Ge, defect pair of a S substitutional and an O interstitial, at the measured lattice, charge +1, spin 1/2, about C1 symmetry, nucleus: Ge with 4 Ge at 2.44 to 2.45 Å, 3.94 Å from the atom with the most spin / PBEsol on HSE06 geometries (remark: the isotropic part lacks core polarization) / isotropic ⁷³Ge hyperfine constant: -19.1 MHz / ⁷³Ge axial hyperfine parameter b (defined by A∥ = a + 2b): -0.95 MHz